At the ωB97M-V/SMD//B3LYP-D4 level, the oxidative reaction between the HO2⁻ ion and the Si–H bond of SiH(SiH3)F–H (a molecular model of silicon) in aqueous medium (stepwise oxidation mechanism, 3 additional explicit waters, etchant concentration 1 mol/L) (remark: this method missed its lab check) shows an electronic energy of the adduct intermediate relative to the separated reactants of -92.4 kJ mol⁻¹ and a ΔE_elec of the product complex vs. separated reactants of -517.4 kJ mol⁻¹.